Simulation summary

Q: What does HSE give for W<sub>2</sub>Ru<sub>2</sub>CN in Imm2?
A: The density of states within about 0.2 eV of the Fermi energy is 0.454 states/eV per atom.

Q: What does GGA-PBEsol give for ZnAl<sub>2</sub>Se<sub>3</sub>S in Cm (remark: doubtful)?
A: The harmonic mean of the directional hole effective masses is 0.731 m0.

Task: estimate the rVV10 result for TeOF<sub>2</sub> in Pca2<sub>1</sub> (remark: without LO-TO splitting).
Answer: top zone-centre optical mode 690 1/cm

Task: estimate the r2SCAN+SOC result for Fr<sub>2</sub>NaScBr<sub>2</sub>Cl<sub>4</sub> in I4/mmm.
Answer: formation energy per atom -2.29 eV per atom